DFT results

| Formula | Symmetry | Functional | Result |
|---|---|---|---|
| Ge2Sn4SiC | Amm2 | hybrid DFT (HSE06) | density of electronic states g(E) within roughly 0.2 eV on either side of the Fermi level 0.092 states/eV per atom |
| PtAl7 | C2/m, No. 12 | WC | density of electronic states g(E) within roughly 0.2 eV on either side of the Fermi level 0.334 states/eV per atom |
| Au4CuSn | Cmmm, No. 65 | SCAN | density of electronic states g(E) within roughly 0.2 eV on either side of the Fermi level 0.296 states/eV per atom |
| Nb2PtNi | P4/mmm | hybrid DFT (HSE06) | density of electronic states g(E) within roughly 0.2 eV on either side of the Fermi level 0.511 states/eV per atom; VRH shear modulus G 89.75 GPa; Hill Young's modulus EH 238.2 GPa; elastic constant C11 283.6 GPa; elastic constant C12 235.4 GPa; elastic constant C13 158.3 GPa |